First-principles data

Compound, Space group, Functional, Magnetic moment [μB/atom]
cubic MnNiAlSn, "F-43m, #216", AM05, 0.88